First-principles data

rev-vdW-DF2//r2SCAN+rVV10 run on SiHCl3 on α-cristobalite SiO2(101) with 2.4 trimethylsiloxy and 2.4 OH groups per nm², coverage 0.61 per nm², intact (remark: not checked against measurements; one of several forms of this termination) finished: ΔE_ads (negative means binding) = -0.35 eV